tetragonal calcium nickel nitride (CaNiN) (space group P4_2/mmc, #131) by hybrid DFT (HSE06) → bulk modulus B 116 GPa
tetragonal Co-Ni compound Co4Ni3 (space group I4/mmm, #139) by DFT (r2SCAN) → bulk modulus B 216 GPa
orthorhombic ruthenium palladium nickel silicide (RuPd4NiSi3) (space group Amm2, #38) by MACE-MPA-0 (machine-learned potential) → bulk modulus B 184 GPa
rhombohedral aluminum scandium oxide (Al3ScO6) (space group R-3, #148) by MACE-MPA-0 (machine-learned potential) → bulk modulus B 188 GPa